Calculated properties

Q: What does TASK give for extra O atom at an interstitial site near the amorphous HfO<sub>2</sub>/amorphous Al<sub>2</sub>O<sub>3</sub> interface (1.8 Å into the amorphous HfO2 from interface 1, bonded to 2 Al + 1 O at charge +2, bonded to 4 Al at charge -2) (remark: one site in one model; the defect moves or rebonds away from this site; not converged with the cell's size; its depth differs with its charge; the same calculation in HSE06 missed its lab check)?
A: The U_eff (q = 0) is 0.45 eV and the U_eff (q = -1) is 0.66 eV.